Simulation summary

Mg2Ga (P31m, No. 157), neutral Mg vacancy (13-fold site), supercell of 54 atoms, under gallium-rich conditions by HSE (remark: doubtful: it includes the strain energy of another functional's geometry) -> formation enthalpy 0.81 eV
Ge7Si2C3 (Cm, No. 8), neutral antisite Si on the Ge sublattice (site 4 of 7), 36-atom cell, chemical potentials of the pure elements by GGA-PBEsol -> formation enthalpy -0.57 eV
Hf3AlCN (P-3m1, No. 164), neutral Hf vacancy (next to 6 N), 48-atom cell, chemical potentials of the pure elements by BEEF-vdW (remark: doubtful: it includes the strain energy of another functional's geometry) -> formation enthalpy 2.28 eV
NiAg2Zn5 (I4/mmm, No. 139), neutral Zn vacancy (13-fold site), 32-atom cell, chemical potentials of the pure elements by vdW-DF2 (remark: doubtful: it includes the strain energy of another functional's geometry) -> formation enthalpy -1.32 eV
ScInW2O8 (P-3m1, No. 164), neutral O vacancy (1-fold site), 36-atom cell, chemical potentials of the pure elements by GGA-PBEsol -> formation enthalpy 4.93 eV
Zr2Pd2Ag2InAl (P-4m2, No. 115), neutral Al vacancy, 32-atom cell, chemical potentials of the pure elements by HSE (remark: doubtful: it includes the strain energy of another functional's geometry) -> formation enthalpy 3.02 eV
beta-platinum dioxide, neutral Pt vacancy, supercell of 24 atoms, under oxygen-rich conditions by LDA (remark: doubtful: it includes the strain energy of another functional's geometry) -> formation enthalpy 1.78 eV
CdSnSe2 (P-1, No. 2), neutral Cd vacancy (site 1 of 2), 24-atom cell, chemical potentials of the pure elements by PET-MAD-S 1.6+D3(BJ) (machine-learned potential) -> formation enthalpy 0.89 eV
TaVN (P3m1, No. 156), neutral N interstitial, 27-atom cell, chemical potentials of the pure elements by HSE (remark: doubtful: it includes the strain energy of another functional's geometry) -> formation enthalpy -0.70 eV
Li2US3 (C2/m, No. 12), neutral Li vacancy (site 2 of 3), 36-atom cell, chemical potentials of the pure elements by SevenNet-0 (machine-learned potential) -> formation enthalpy 1.68 eV
Y2RhAl8 (P4/mmm, No. 123), neutral interstitial He, 33-atom cell, chemical potentials of the pure elements by PET-MAD-S 1.6 (machine-learned potential) -> formation enthalpy 1.43 eV
CaAuAs (P31m, No. 157), neutral Au vacancy, 27-atom cell, chemical potentials of the pure elements by PBEsol+D3(BJ) (remark: doubtful: it includes the strain energy of another functional's geometry) -> formation enthalpy 0.94 eV
In3PSb2 (P3m1, No. 156), neutral antisite P on the In sublattice (site 4 of 6), 36-atom cell, chemical potentials of the pure elements by r²SCAN -> formation enthalpy 2.56 eV
Sr2ZrAlO6 (Fm-3m, No. 225), neutral Sr vacancy, 30-atom cell, chemical potentials of the pure elements by GGA-PBEsol -> formation enthalpy 9.12 eV
SnSi5CGe5 (Pmm2, No. 25), neutral Si vacancy (site 1 of 5), 48-atom cell, chemical potentials of the pure elements by LDA (remark: doubtful: it includes the strain energy of another functional's geometry) -> formation enthalpy 2.36 eV
Nb2WReSe8 (Pmm2), neutral Re-on-Se antisite (site 4 of 4), 24-atom cell, from the pure elements by r2SCAN+rVV10 (remark: doubtful) -> formation enthalpy 4.64 eV